Simulation summary

monoclinic ordered Ga₀.₅Al₀.₅As (010) (space group Cm), 8.0 Å slab
functional: HSE06@PBE
electron affinity: 3.55 eV

orthorhombic AgLiS (silver lithium sulfide) (space group Cmcm), (100) surface, 9.0 Å slab
functional: DFT-PBE
remark: doubtful: it includes the strain energy of another functional's geometry
surface energy: 0.35 J/m²

NaCuO (space group I4/mmm), neutral Cu interstitial, 36-atom cell, from the pure elements
functional: DFT-PBE
formation energy: 1.57 eV

AlB2-type scandium diboride (112̄0), 7.8 Å slab
functional: AM05
remark: doubtful: it includes the strain energy of another functional's geometry
surface energy: 3.39 J/m²